DFT results

formula	system	functional	remark	thermodynamic threshold energy at 0 K [eV]
dissociative ionization of gaseous Al(SH)3 by electron impact to give Al(SH)2 + SH⁺ + 2 e⁻	-	ωB97M-V//ωB97X-D3(BJ)	not checked against measurements	14.41
gas-phase dissociative ionization e⁻ + BMe2(OH2) → BMe(OH2) + CH3⁺ + 2 e⁻	-	B2GP-PLYP-D3(BJ)//ωB97X-D3(BJ)	not checked against measurements; a ligand is only loosely held, with no true bond	12.96
gas-phase dissociative electron attachment e⁻ + SiCl3(dmae) → SiCl3 + dmae⁻	dmae: 2-dimethylaminoethoxo	B2GP-PLYP-D3(BJ)//ωB97X-D3(BJ)	not checked against measurements	3.33
gas-phase dissociative ionization e⁻ + SiF(NHMe) → Si(NHMe)⁺ + F + 2 e⁻	-	B2GP-PLYP-D3(BJ)//ωB97X-D3(BJ)	not checked against measurements	12.84
gas-phase dissociative ionization e⁻ + CH2C≡CH → CHCCH + H⁺ + 2 e⁻	parent molecule: propargyl radical	ωB97M-V//ωB97X-D3(BJ)	not checked against measurements	17.52
the gas-phase dissociative ionization e⁻ + SnH2(C2H4) → SnH2⁺ (as loosely held pieces) + C2H4 + 2 e⁻	-	PBE0-D3(BJ)//ωB97X-D3(BJ)	not checked against measurements	8.39
reaction Co(CO)(NO)(N2)(g) + e⁻ → Co(CO)(NO)⁺(g) + N2(g) + 2e⁻	-	B2GP-PLYP-D3(BJ)//ωB97X-D3(BJ)	not checked against measurements	7.83
gas-phase dissociative electron attachment e⁻ + Et2S → CH3CH2SCH2CH2 + H⁻	parent molecule: diethyl sulfide	r2SCAN-D4//ωB97X-D3(BJ)	not checked against measurements	3.34
the gas-phase dissociative ionization e⁻ + Rh(O)H2 → Rh(O)H + H⁺ + 2 e⁻	-	CCSD(T)//ωB97X-D3(BJ)	not checked against measurements; some of this molecule's thresholds have a large triples correction	16.11
dissociative electron capture by gaseous GeBr3I to give GeBr2I + Br⁻	-	CCSD(T)//ωB97X-D3(BJ)	not checked against measurements	-0.24
the gas-phase dissociative ionization e⁻ + InMe(SMe) → In(SMe)⁺ + CH3 + 2 e⁻	-	PBE0-D3(BJ)//ωB97X-D3(BJ)	not checked against measurements	8.69
dissociative electron capture by gaseous POCl2 to give PCl2 + O⁻	-	ωB97M-V//ωB97X-D3(BJ)	not checked against measurements	3.31
gas-phase dissociative electron attachment e⁻ + GaMe3(NMe3) → GaMe2(NMe3)⁻ + CH3	-	B2GP-PLYP-D3(BJ)//ωB97X-D3(BJ)	not checked against measurements	2.93
gas-phase ion-pair formation e⁻ + TiEt → Ti⁺ + C2H5⁻ + e⁻	-	B2GP-PLYP-D3(BJ)//ωB97X-D3(BJ)	not checked against measurements	8.90
gas-phase dissociative electron attachment e⁻ + InHMeCl → InHCl + CH3⁻	-	B2GP-PLYP-D3(BJ)//ωB97X-D3(BJ)	not checked against measurements	2.68
gas-phase dissociative ionization e⁻ + TiCl3(OEt) → TiCl3⁺ + OEt + 2 e⁻	-	B2GP-PLYP-D3(BJ)//ωB97X-D3(BJ)	not checked against measurements; a structure keeps a stray imaginary mode	13.08
gas-phase dissociative ionization e⁻ + Hf(MeCp)Me(OMe) → HfMe(OMe) + MeCp⁺ + 2 e⁻	-	PBE0-D3(BJ)//ωB97X-D3(BJ)	not checked against measurements; a ground state's spin is unsure	12.37
gas-phase dissociative electron attachment e⁻ + InH(OMe)2 → InH(OMe) + OCH3⁻	-	B2GP-PLYP-D3(BJ)//ωB97X-D3(BJ)	not checked against measurements	1.64
gas-phase dissociative ionization e⁻ + TaCl4(OEt) → TaCl3(OEt)⁺ + Cl + 2 e⁻	-	B2GP-PLYP-D3(BJ)//ωB97X-D3(BJ)	not checked against measurements	10.19
reaction TaCl2Br2(g) + e⁻ → TaClBr2⁺(g) + Cl⁻(g) + e⁻	-	PBE0-D3(BJ)//ωB97X-D3(BJ)	not checked against measurements	8.26
gas-phase dissociative ionization e⁻ + GeH3Et → GeH2Et + H⁺ + 2 e⁻	-	B2GP-PLYP-D3(BJ)//ωB97X-D3(BJ)	not checked against measurements	17.11
gas-phase dissociative ionization e⁻ + SnMe3(NC4H8) → SnMe2(NC4H8) + CH3⁺ + 2 e⁻	ligand: pyrrolidino	ωB97M-V//ωB97X-D3(BJ)	not checked against measurements	12.59
dissociative electron capture by gaseous RuOF2 to give RuF2 + O⁻	-	CCSD(T)//ωB97X-D3(BJ)	not checked against measurements; some of this molecule's thresholds have a large triples correction	2.88
the gas-phase dissociative ionization e⁻ + SnBr2I → SnBrI + Br⁺ + 2 e⁻	-	ωB97M-V//ωB97X-D3(BJ)	not checked against measurements	13.18